Computed values

tetragonal BaSrSnGeN4 (space group I-4)
functional: GGA-PBEsol
orientationally averaged electronic relative permittivity εr,∞: 6.494
n∞ (orientational average): 2.548

tetragonal Ir4CoAl5 (110) surface (space group P4/mmm), thickness t = 8.4 Å
functional: HSE
net spin moment: 0.06 μB/atom